Task: estimate the PBEsol on r²SCAN+rVV10 geometries result for a shorted capacitor of polar (Pca21) HfO2 (001) between Nb-ended NbN(111) electrodes (8 cation planes thick, rock-salt NbN strained to fit the film, abrupt single-domain model, polarization counted from cubic fluorite) (remark: not checked against measurements).
Answer: internal electric field along the film normal (positive along the polarization) 4.6 MV/cm

Q: What does r²SCAN on HSE06 geometries give for the complex formed by a gallium vacancy and selenium on the arsenic site in gallium monoarsenide (charge -1, spin 1/2, about Cs symmetry, nucleus: As with 3 Ga at 2.43 to 2.47 Å, with the most spin, mean of 2 alike) (remark: probably depends on the cell's size)?
A: The ⁷⁵As NQCC is 38.2 MHz and the ∫(ρ↑ − ρ↓) dV over the atom's Voronoi cell is 0.238 electrons.

Q: What does r²SCAN give for an O vacancy near the interface of Al2O3 on In-terminated InP(001) (5.8 Å into the amorphous Al2O3 from interface 1, the upper cation-terminated (001) face of InP against Al2O3, at a site bonded to 3 Al) (remark: one site in one model; one charge is only metastable; a nearby site is lower; a lower state of another sort isn't counted; not converged with the cell's size; a lower structure may be missing; the same calculation in HSE06 missed its lab check)?
A: The energy of the +2/+1 transition level relative to the valence-band edge of InP is 1.95 eV and the energy of the +2/0 transition level relative to the valence-band edge of InP is 1.84 eV.

Q: What does LAK on r²SCAN geometries give for an In atom (bonded to 6 O; 1.81 Å from the defect) at an O vacancy (charge +2; the missing O was bonded to 2 In and 2 Ga; nearest metals In at 1.8 Å, Ga at 2.1 Å, In at 2.2 Å, Ga at 2.6 Å and Ga at 3.4 Å) in amorphous In-Ga-O with In:Ga = 2:1 (remark: such values missed their lab check, which had only other elements; a learned potential made the glass; includes a lasting rearrangement of the glass)?
A: The ¹¹⁵In C_Q is 158 MHz.

Task: estimate the RPBE//rev-vdW-DF2 result for Hf(NH3)Br4* dissociation to Hf(NH2)Br4* + H* on the HfN(100) surface exposing both Hf and N (remark: this method puts whole depositions too far uphill).
Answer: reaction energy for separately adsorbed reactants and products -0.65 eV

Q: What does PBEsol on HSE06 geometries give for N on O's site with added H (charge +6; 0.2 Å into the amorphous InGaZnO4 from the interface; nearest its centre are O at 1.4 Å, O at 1.9 Å and N at 1.9 Å) in a stack of a-SiO2 on a-InGaZnO4 (model 2) (remark: atoms' shifts narrowly missed their lab check; one small model of the interface; includes a wider rearrangement of the stack; an unsure alignment)?
A: The initial-state O 1s binding energy shift due to the defect, for a single atom 2.8 Å from the defect centre is 1.36 eV, the change in O 1s binding energy on introducing the defect (initial-state model, single atom, lower in value of 2 kinds of site 3.1 Å from the defect centre) is 1.12 eV, the average initial-state O 1s BE shift due to the defect for the 2 atoms in the higher-valued of 2 groups 3.1 Å from its center is 2.49 eV, the initial-state Zn 2p binding energy shift due to the defect, for a single atom 3.3 Å from the defect centre is 0.99 eV, the initial-state In 3d binding energy shift due to the defect, for a single atom 3.4 Å from the defect centre is 1.47 eV and the initial-state Ga 2p binding energy shift due to the defect, for a single atom 3.4 Å from the defect centre is 1.35 eV.

Task: estimate the TASK result for an N-vacancy center plus extra O in the near-interface region of the Si3N4/Si(001) structure (within non-crystalline Si3N4, 2.1 Å from interface no. 1) (remark: one site in one model; one charge is only metastable; includes a wider rearrangement of the stack; the defect moves or rebonds away from this site; the same calculation in HSE06 missed its lab check).
Answer: defect level (0/-1) above EV of silicon -0.83 eV

Task: estimate the transition-state theory on rev-vdW-DF2//r²SCAN+rVV10 result for the reaction O-Fe(acac)2* + H2O → O-Fe(OH)(acac)* + Hacac (co-reactant's ligand exchange; following O-H* + Fe(acac)3 → O-Fe(acac)2* + Hacac; the grafted Fe is bonded to one O of the surface) on hydroxylated α-cristobalite SiO2(101) with 4.9 single silanols per nm² (1.63 nm² surface cell) (remark: r2SCAN+rVV10 missed its lab check on barriers; a higher saddle may lie on the way; a lower path may exist; the products lie above the transition state).
Answer: log rate (base 10, s⁻¹ per free site) with the gas at 1 Torr as the initial state, at 100 °C 0.6, log rate (base 10, s⁻¹ per free site) with the gas at 1 Torr as the initial state, at 200 °C 0.7, log rate (base 10, s⁻¹ per free site) with the gas at 1 Torr as the initial state, at 300 °C 0.8, log rate (base 10, s⁻¹ per free site) with the gas at 1 Torr as the initial state, at 400 °C 0.9, log10 of the surface reaction rate constant in s⁻¹, starting from the adsorbed state, at 100 °C 2.3 and log10 of the surface reaction rate constant in s⁻¹, starting from the adsorbed state, at 200 °C 4.4